monoclinic Sr₃LaAlNb₄SiO₁₄ (P2₁, monoclinic) | SCAN | volumetric mass density: 5.46 g cm⁻³